Task: estimate the r2SCAN-D4//ωB97X-D3(BJ) result for the gas-phase silylation Ir(acac)(CO)2 + SiH2Cl2 → Ir(SiHCl2)(CO)2 + Hacac (Hacac: acetylacetone (enol), acac: acetylacetonate) (remark: not checked against measurements).
Answer: transition-state enthalpy at 298 K (relative to the separated reactants, singlet path, step 1 of 2) 40.8 kJ/mol